First-principles data

| crystal | space group | functional | result |
|---|---|---|---|
| AgRbSe₄Y₂ | Cmcm | r²SCAN+rVV10 | volume 27.1 Å³ per atom |
| Ba24HgHf5O34(O2) | P1 | r²SCAN0 | theoretical band gap 5.09 eV |
| SSeSi₆Ti₄ | Amm2 | r²SCAN | bulk modulus 130 GPa |
| I₉In₄K₃Na₂ | I4/mmm | r²SCAN+rVV10 | density 4.08 g/cm³; energy above competing phases 38 meV/atom; cohesive energy 2.68 eV/atom |